Simulation summary

At the r2SCAN level, an O vacancy with 2 N in place of 2 O beside it near the interface of amorphous HfO2 on amorphous SiO2 (0.3 Å into the amorphous HfO2 from interface 1) (remark: one site in one model; a metastable level in HSE06; includes a wider rearrangement of the stack; the same calculation in HSE06 missed its lab check) shows a transition level above valence band of amorphous HfO2 (+1/0) of 0.60 eV, a transition level above valence band of amorphous HfO2 (0/-1) of 4.30 eV and a transition level above valence band of amorphous HfO2 (-1/-2) of 3.32 eV.

According to r2SCAN, interstitial O atom in the vicinity of the a-HfO2/a-Al2O3 interface (0.9 Å into the amorphous Al2O3 from interface 2, bonded to 2 O at charge +2, bonded to 2 Al + 2 Hf at charge -2) (remark: one site in one model; a metastable level in HSE06; the glass itself may hold the carrier; includes a wider rearrangement of the stack; the defect moves or rebonds away from this site; not converged with the cell's size; the same calculation in HSE06 missed its lab check) has a transition level above valence band of amorphous HfO2 (0/-1) of 0.90 eV and a transition level above valence band of amorphous HfO2 (-1/-2) of 0.78 eV.